Q: What does HISS give for S on O's site near the interface of amorphous HfO2 on monolayer WS2 (1.3 Å into the amorphous HfO2 from interface 1, at a site bonded to 3 Hf) (remark: one site in one model; a metastable level in HSE06; the same calculation in HSE06 missed its lab check)?
A: The (+1/0) charge transition level above the VBM of monolayer WS<sub>2</sub> is 0.29 eV.